First-principles data

HSE06 gives Al3Sr2 in Cmcm a calculated band gap of 0.00 eV.

OFR2 predicts that the (010) surface of W3B in Cmcm (13.8 Å film) has a density of states within about 0.2 eV of the Fermi energy of 0.610 states/eV per atom.

PBEsol gives InZr4Hf in P2/m a density of states within about 0.4 eV of the Fermi energy of 1.129 states/eV per atom, a polycrystalline shear modulus in the Voigt-Reuss-Hill approximation of 36.97 GPa, a Young's modulus E in the Hill approximation of 99.15 GPa, a ν (Hill average) of 0.341, a polycrystalline longitudinal sound velocity of 4.276 km s⁻¹ and a transverse elastic wave velocity in the polycrystal of 2.100 km s⁻¹.

r²SCAN predicts that RuPt in R-3m has a density of states within about 0.2 eV of the Fermi energy of 0.905 states/eV per atom and a ⟨v_F⟩ of 5.632 10⁵ m/s.

r²SCAN gives B2 CoTi in Pm-3m a density of states within about 0.4 eV of the Fermi energy of 0.642 states/eV per atom, a spin polarisation near the Fermi level of 63.50 % and a largest local magnetic moment (spin contribution) of 1.389 μ_B.

BEEF-vdW predicts that Zn5SeTe4 in Cm has an electron band mass of 0.09 m₀.

HSE06 gives the (100) surface of BaAu2GaAl in I-4m2 (6.7 Å film) (remark: doubtful: it includes the strain energy of another functional's geometry) a surface energy γ of 0.79 J m-2.

r²SCAN gives the (100) surface of β-Ni4Mo (slab thickness = 11.3 Å) a surface energy γ of 3.04 J m-2.

r²SCAN predicts that Sn2Si3GeSe12 in P1 has an electron band mass of 0.45 m₀.

PET-MAD-S 1.6 (machine-learned potential) predicts that CuPd6As in I4/mmm has a compression modulus of 161 GPa.

HSE06 gives the (10-10) surface of Sc3As2S in P-3m1 (slab thickness = 6.5 Å) a vacuum work function of 3.76 eV.

SevenNet-0 (machine-learned potential) predicts that the (010) surface of Co2La2Ge2N in C2/m (slab thickness = 9.8 Å) has a surface energy γ of 1.02 J m-2.

MS-PBEl gives a neutral vacant Ti site (site 2 of 2) in InTi3S6 in P-3m1 (periodic cell with 30 atoms) a density of states within about 0.4 eV of the Fermi energy of 0.256 states/eV per atom.

PBEsol gives the (100) surface of VMoRu in P4/nmm (12.1 Å film) a calculated band gap of 0.00 eV.

LDA predicts that a (11-20) surface slab of AuPt2Fe (t ≈ 8 Å, outermost Au atoms replaced with Cu) has a total magnetic moment per atom of 0.92 Bohr magnetons per atom.

LDA gives the (11-20) surface of AlZnAsS in R3m (slab thickness = 9.8 Å) an E_vac − E_VBM of 5.74 eV.

PBEsol+DMFT gives BiNi2LaAs in P4/nmm a calculated band gap of 0.00 eV.

PBEsol gives the (010) surface of SrHN in Pnma (slab thickness = 9.7 Å) a vertical distance between the film's topmost and bottommost nuclei of 8.873 Å and a minimum atomic pair distance r_min of 1.041 Å.

r²SCAN gives the (100) surface of HfRu2Si2 in I4/mmm (6.1 Å film) a density of states within about 0.2 eV of the Fermi energy of 0.564 states/eV per atom.

PBEsol predicts that Rh4Sc4Y5 in I4/m has a density of states within about 0.4 eV of the Fermi energy of 1.069 states/eV per atom.

PET-OMAD-S (machine-learned potential) gives a neutral vacant Ir site (9-fold site) in Ir3Sc5 in P-1 (supercell of 32 atoms, under scandium-rich conditions) a ΔE_f of 0.57 eV.

r²SCAN predicts that a neutral Sn-on-Fe antisite defect (next to 8 Fe and 3 Sn) in SnFe5 in P-3m1 (periodic cell with 36 atoms) (remark: doubtful) has a total magnetic moment per cell of 73.33 μ_B.

PBEsol gives the (100) surface of PtZr2Si2 in P4/mbm (slab thickness = 12.7 Å) a density of states within about 0.2 eV of the Fermi energy of 0.537 states/eV per atom.

PBEsol gives Ni substituting for Au in Pd2AuIn in P4/mmm (1 in 8) a density of states within about 0.4 eV of the Fermi energy of 0.366 states/eV per atom.